First-principles data

| compound | space group | system | method | result |
|---|---|---|---|---|
| CsCa(OH)3 | P1 | - | r²SCAN+rVV10 | net magnetic moment μ 0.00 μB/atom |
| ReRuB4 | P-6m2 | - | r²SCAN | crystallographic density D_x 10.22 g cm⁻³; crystal binding energy relative to isolated atoms 6.83 eV/atom; density of states at the Fermi energy 0.18 per eV per atom |
| GaTc2Ti | Fm-3m | - | r²SCAN | net magnetic moment μ 0.00 μB/atom |
| NiAs-type CoSb | P6_3/mmc | double counting: fixed, kelvin: 600 | PBEsol+DMFT at 600 K with a fixed double counting, paramagnetic | calculated paramagnetic-phase band gap from dynamical mean-field theory 0.0 eV; DMFT quasiparticle mass enhancement m*/m_b 1.4; DMFT Sommerfeld coefficient per mole of formula units 4.3 mJ/(mol K²); maximum persistent local magnetic moment along one axis in the paramagnetic state (DMFT) 0.2 μ_B; largest DMFT instantaneous on-site magnetic moment (z component) 1.38 μ_B |
| Cl6RbSb | F-43m | - | PBE | cell volume per atom 36.0 A^3/atom |
| Rb4PtC16Cl6 | Cm | - | r²SCAN+rVV10 | net magnetic moment μ 0.00 μB/atom |
| Ba2Ca2OP2 | I4/mmm | - | r²SCAN+rVV10 | ΔE vs. competing phases -67 meV atom⁻¹ |
| BrO3RbSb2 | Fmm2 | - | HSE06 | calculated minimum direct band gap 4.53 eV |